{"formula": "SrYAgSn", "sg": "F-43m", "xc": "r2SCAN", "bare intraband plasma frequency ħω_p [eV]": 2.96, "lowest plasmon energy [eV]": 11.53, "solar absorptivity of the opaque material [%]": 48, "T_vis of a 10 nm film [%]": 26, "average interband ε₂ between 800 and 2500 nm": 19}